First-principles data

r²SCAN+rVV10 run on polar orthorhombic (Pca21) Hf0.5Zr0.5O2 with Ge on 6.25% of the cation sites, (001) film at -2% biaxial strain, one quasi-random Hf15Zr15Ge2O64 cell, single domain, axis 1 the long one and 3 along the polarization as counted from fluorite (remark: not checked against measurements) finished: stress-form piezoelectric constant (e33) = -1.16 C/m², stress-form piezoelectric constant (e31) = -1.55 C/m², stress-form piezoelectric constant (e32) = -1.95 C/m², stress-form piezoelectric constant (e15) = -0.19 C/m², stress-form piezoelectric constant (e24) = 0.83 C/m²
r²SCAN run on In-substituted wurtzite AlN (4.17% cation-site substitution), zero stress, one Al46In2N48 special quasirandom structure (SQS), single-domain (remark: not checked against measurements) finished: stress-form piezoelectric constant (e33) = 1.42 C/m², stress-form piezoelectric constant (e31) = -0.58 C/m², stress-form piezoelectric constant (e15) = -0.31 C/m², piezoelectric stress constant e31,f of a clamped thin film = -0.97 C/m²
GGA-PBEsol run on wurtzite-type Al0.67Sc0.33N with magnesium substituted on 4.17% and hafnium on 4.17% of the cation sites, zero stress, one Al28Sc16Hf2Mg2N48 special quasirandom structure (SQS), single-domain (remark: not checked against measurements) finished: stress-form piezoelectric constant (e33) = 2.96 C/m², stress-form piezoelectric constant (e31) = -0.79 C/m², stress-form piezoelectric constant (e15) = -0.23 C/m², piezoelectric stress constant e31,f of a clamped thin film = -3.27 C/m²
r²SCAN+rVV10 run on Pca2₁ ZrO2 with 6.25% Ga on cation sites, compensated by vacancies on 1.56% of O sites, (001) thin film under -1% epitaxial strain, equal biaxial, one Zr30Ga2O63 SQS supercell, single-domain, Cartesian 1 along the longest lattice vector of the polar cell, 3 along +P with fluorite as the zero of polarization (remark: not checked against measurements) finished: stress-form piezoelectric constant (e33) = -0.90 C/m², stress-form piezoelectric constant (e31) = -0.62 C/m², stress-form piezoelectric constant (e32) = -1.94 C/m², stress-form piezoelectric constant (e15) = -0.05 C/m², stress-form piezoelectric constant (e24) = 1.03 C/m²
HSE06 run on wurtzite AlN with Sc on 25% of the cation sites, with the dopants filling whole columns along c, stress-free, Al36Sc12N48 cell, single domain finished: stress-form piezoelectric constant (e33) = 2.23 C/m², stress-form piezoelectric constant (e31) = -0.71 C/m², stress-form piezoelectric constant (e15) = -0.27 C/m², piezoelectric stress constant e31,f of a clamped thin film = -1.81 C/m²
GGA-PBEsol run on Pca2₁ HfO2 with Y on 12.5% and Ta on 12.5% of the cation sites, 0 GPa, Hf24Y4Ta4O64 quasirandom supercell, single configuration, single domain, 1-axis on the long axis, 3-axis on the polarization vector as defined from cubic fluorite (remark: not checked against measurements) finished: stress-form piezoelectric constant (e33) = -1.45 C/m², stress-form piezoelectric constant (e31) = -1.72 C/m², stress-form piezoelectric constant (e32) = -1.43 C/m², stress-form piezoelectric constant (e15) = -0.25 C/m², stress-form piezoelectric constant (e24) = 0.74 C/m²
r²SCAN+rVV10 run on polar orthorhombic (Pca21) Hf0.5Zr0.5O2 with Si on 6.25% of the cation sites, (111) thin film under -1% epitaxial strain, equal biaxial, one Hf15Zr15Si2O64 SQS supercell, single-domain, Cartesian 1 along the longest lattice vector of the polar cell, 3 along +P with fluorite as the zero of polarization (remark: not checked against measurements) finished: stress-form piezoelectric constant (e33) = -2.18 C/m², stress-form piezoelectric constant (e31) = -2.24 C/m², stress-form piezoelectric constant (e32) = -1.86 C/m², stress-form piezoelectric constant (e15) = -0.45 C/m², stress-form piezoelectric constant (e24) = 0.84 C/m²
r²SCAN run on wurtzite-type GaN substituted with beryllium on 12.5% of the cation sites and compensating nitrogen vacancies on 4.17% of the nitrogen sites, zero stress, one Ga42Be6N46 special quasirandom structure (SQS), single-domain (remark: not checked against measurements) finished: stress-form piezoelectric constant (e33) = 0.68 C/m², stress-form piezoelectric constant (e31) = -0.39 C/m², stress-form piezoelectric constant (e15) = -0.25 C/m², piezoelectric stress constant e31,f of a clamped thin film = -0.56 C/m²